Task: estimate the PBE result for FeCoPtNi<sub>5</sub> (#123) (under uniaxial strain of +1.2% in the [110] direction).
Answer: total magnetic moment per atom 1.02 μB per atom